Computed values

Calculations on Hf<sub>2</sub>AlGa<sub>5</sub> (Cmmm) with LDA (remark: doubtful: it includes the strain energy of another functional's geometry) yield an energy of mixing from HfGa3 and HfAl3 in the I4/mmm structure of 18.28 meV/atom.

Calculations on HfAl2Ga (F222) with PBEsol (remark: doubtful: two programs disagree under PBEsol) yield an energy of mixing from HfGa3 and HfAl3 in the I4/mmm structure of 6.114 meV/atom.